DFT results

Q: What does r2SCAN+rVV10 give for magnesium sulfide (MgS) (space group No. 176)?
A: The Bader volume averaged over Mg sites is 6.5 Å³ and the Bader volume averaged over S sites is 42.4 Å³.

Task: estimate the r²SCAN result for K2LiZnF6 (space group Fm-3m).
Answer: μ_0M_s 0.093 T and spin polarisation at the Fermi level -100 %

Q: What does r²SCAN give for Hf3Zr3MnTe2 (space group No. 189)?
A: The μ_0M_s is 0.15 T and the spin polarisation at the Fermi level is -4 %.

Task: estimate the r2SCAN+U result for K2Na4Fe2O5 (space group P42/mnm).
Answer: magnetic moment per atom 0.00 μB/atom

Task: estimate the HSE06 result for Y2Se3 (space group P21/m).
Answer: calculated bandgap 2.31 eV

Q: What does HSE06 give for NaClF6 (space group No. 12)?
A: The calculated smallest direct gap is 4.68 eV and the bandgap calculated with spin–orbit coupling (SOC) is 4.59 eV.

Task: estimate the r2SCAN+rVV10 result for Na4AgBr5 (space group No. 71).
Answer: bulk modulus B_0 28 GPa

Task: estimate the r2SCAN+rVV10 result for CuAsTe2 (space group No. 62).
Answer: minimum copper–tellurium bond distance d_min 2.53 Å and minimum arsenic–tellurium bond distance d_min 2.63 Å

Task: estimate the r2SCAN+rVV10 result for Tl6SCl4 (space group No. 128).
Answer: conduction-band effective mass 0.38 m_0

Q: What does r²SCAN give for rubidium indium molybdate (RbInMo2O8) (space group No. 164)?
A: The convex hull distance ΔE_hull is 7 meV/atom, the E_coh is 5.23 eV/atom and the crystal density is 3.83 g/cm^3.

Q: What does r²SCAN give for ScZrRuGa (space group No. 99)?
A: The electric field gradient (EFG) V_zz at scandium nuclei is -0.18 ×10²¹ V/m², the η_Q(Sc) is 0.00, the Sc quadrupolar coupling magnitude is 0.937 MHz, the highest Sc NQR frequency is 0.201 MHz, the electric field gradient (EFG) V_zz at zirconium nuclei is 0.49 ×10²¹ V/m² and the η_Q(Zr) is 0.00.

Q: What does r2SCAN+U give for Sr2HfVO6 (space group No. 12)?
A: The mean Bader effective charge Q_B of Sr is 1.62 e, the mean Bader effective charge Q_B of Hf is 2.64 e, the mean Bader effective charge Q_B of V is 2.25 e and the mean Bader effective charge Q_B of O is -1.36 e.

Q: What does r²SCAN give for La3Pt4Ga4 (space group No. 71)?
A: The real relative permittivity (n² − k²) at 633 nm is -2.2 and the imaginary relative permittivity (2nk) at 633 nm is 16.

Task: estimate the r2SCAN+rVV10 result for Rb3GaCl6 (space group No. 36).
Answer: barycentre of the filled part of the Cl 3p band referenced to the valence band edge E_v -1.85 eV

Task: estimate the r2SCAN+U result for CuMgFeF6 (space group No. 102).
Answer: ΔE_f -2.73 eV/atom

Q: What does r²SCAN give for BaZn2 (space group No. 12)?
A: The N(E_F) is 0.43 per eV per atom.